Computed values

DFT (PBEsol) predicts that SiGe in Fmmm (-1.5% biaxial strain in the (001) plane, other dimensions held) has an energy relative to the unstrained cell of 5.706 meV/atom and a mean in-plane stress, positive in tension of -2.791 GPa.